Hf₂Nb₂WC₅ [R3m, No. 160] (-0.8% biaxial strain in the (0001) plane) was studied in DFT-HSE06, where its cell volume per atom equals 11.2 A^3/atom.